Simulation summary

Q: What does DFT (r2SCAN) give for the (110) Ti₅Rh₄Pt surface (P4/mmm) (4.1 Å thick film)?
A: The DOS near E_F (about ±0.2 eV) is 0.995 states/eV per atom.

Task: estimate the HISS result for the (100) TiNiGe₂ surface (P4/nmm) (11.0 Å thick film).
Answer: DOS near E_F (about ±0.2 eV) 0.418 states/eV per atom

Task: estimate the hybrid DFT (HSE06) result for the (110) B2 ScAu surface (19.0 Å thick film).
Answer: DOS near E_F (about ±0.2 eV) 0.582 states/eV per atom

Task: estimate the OFR2 result for TiNb₃C₂N₂ (I4/mmm).
Answer: DOS near E_F (about ±0.2 eV) 0.410 states/eV per atom

Task: estimate the hybrid DFT (HSE06) result for the (001) surface of MnNiGe (Pnma) (10.5 Å film).
Answer: DOS near E_F (about ±0.2 eV) 0.362 states/eV per atom, spin polarisation near the Fermi level -30.72 % and maximum local spin moment 4.137 μ_B

Task: estimate the DFT (LDA) result for the (112̄0) V₄C₂PS surface (P6̄m2) (7.6 Å thick film).
Answer: DOS near E_F (about ±0.2 eV) 0.783 states/eV per atom

Q: What does DFT (r2SCAN) give for the (110) Nb₂Te surface (C2/m) (10.2 Å thick film)?
A: The DOS near E_F (about ±0.2 eV) is 0.555 states/eV per atom.

Task: estimate the hybrid DFT (HSE06) result for the (110) Y₃ScAl₄ surface (P4/mmm) (9.9 Å thick film).
Answer: DOS near E_F (about ±0.2 eV) 0.414 states/eV per atom

Task: estimate the WC result for Ca₅LaN₄ (C2/m).
Answer: DOS near E_F (about ±0.2 eV) 0.224 states/eV per atom

Q: What does BEEF-vdW give for the (110) Ti₃RuPd₄ surface (P4/mmm) (9.0 Å thick film)?
A: The DOS near E_F (about ±0.2 eV) is 0.809 states/eV per atom.

Q: What does DFT (PBEsol) give for the (010) UCoGe surface (Pnma) (6.5 Å thick film)?
A: The DOS near E_F (about ±0.2 eV) is 1.673 states/eV per atom, the spin polarisation near the Fermi level is 62.46 % and the maximum local spin moment is 1.035 μ_B.

Task: estimate the HSE12s result for the (001) TiPdP surface (Pnma) (3.6 Å thick film).
Answer: DOS near E_F (about ±0.2 eV) 0.488 states/eV per atom